Within rev-vdW-DF2, atomic F adsorbed on TiN(111), with a full layer of O in the places of the next N, and H on one O in three (1.08 adsorbates per nm²) (remark: an idealized termination; a bond of the surface opens) is found to have a closest bonding distance of adsorbate F to surface Ti of 1.79 Å.